{"formula": "AgCd2FeTe4", "sg": "Cm", "xc": "GGA-PBE", "shortest Te–neighbor distance in the first coordination shell [angstrom]": 2.570, "maximum first-shell Te–neighbour separation r_max [angstrom]": 2.878}